| crystal | space group | case | method | remark | density of states within about 0.4 eV of the Fermi level [states/eV per atom] |
|---|---|---|---|---|---|
| intermetallic Ta$_{11}$Ru | C2/m | neutral vacancy on the Ta sublattice ($\mathrm{V_{Ta}}$) (site 4 of 5), supercell of 24 atoms | mBEEF | - | 1.081 |
| intermetallic ScInAl | P$\bar{6}$m2 | neutral In on the Sc site ($\mathrm{In_{Sc}}$), supercell of 36 atoms | TM | - | 0.446 |
| Sr2AuCu3Sn4 | P-4m2 | neutral Sn vacancy (site 1 of 3), 30-atom cell | optB88-vdW | - | 0.425 |
| intermetallic NiAg$_{6}$Zn | P4/mmm | - | DFT (r2SCAN) | - | 0.380 |
| Ti4SnSiN2 | P-6m2 | Cl substituting for N, 1 in 8 | DFT (r2SCAN) | - | 0.621 |
| Ca$_{3}$Pt$_{4}$Si$_{2}$ (calcium platinum silicide) | C2/m | substitutional Ga on the Si site ($\mathrm{Ga_{Si}}$), 1/6 substitution | r2SCAN+rVV10 | - | 0.451 |
| C$_{2}$SiGe$_{5}$ | Pm | - | WC | - | 0.073 |
| Ni$_{2}$Zr$_{2}$GeSb | Fdd2 | substitutional Hf on the Zr site ($\mathrm{Hf_{Zr}}$), 1/8 substitution | hybrid DFT (HSE06) | - | 0.304 |
| nickel monoboride | Cmcm | substitutional Se on the B site ($\mathrm{Se_{B}}$), 1/12 substitution | r2SCAN-L | - | 0.413 |
| intermetallic Pt$_{3}$In$_{4}$ | R$\bar{3}$m | - | DFT (PBEsol) | - | 0.417 |
| Ra$_{2}$LuMoO$_{6}$ (radium lutetium molybdenum oxide) | Fm$\bar{3}$m | neutral Lu on the Ra site ($\mathrm{Lu_{Ra}}$), supercell of 40 atoms | hybrid DFT (HSE06) | - | 0.409 |
| intermetallic Mg$_{5}$La$_{2}$Y | C2/m | substitutional Zr on the Y site ($\mathrm{Zr_{Y}}$), 1/4 substitution | DFT (r2SCAN) | - | 0.752 |
| Ba$_{3}$Sc$_{2}$O$_{7}$ (barium scandium oxide) | I4/mmm | - | DFT (r2SCAN) | doubtful: a missing or small moment may come from starting with too little spin, or none | 0.939 |
| Al$_{3}$CuNiPdHf$_{3}$ | P$\bar{6}$ | - | DFT (PBEsol) | - | 0.565 |
| ThSi2-type yttrium disilicide | I4$_{1}$/amd | substitutional Ge on the Si site ($\mathrm{Ge_{Si}}$), 1/20 substitution | DFT (r2SCAN) | - | 0.408 |
| intermetallic SrAg$_{8}$Ga$_{4}$ | C2/m | neutral vacancy on the Ga sublattice ($\mathrm{V_{Ga}}$), supercell of 26 atoms | rev-vdW-DF2 | - | 0.340 |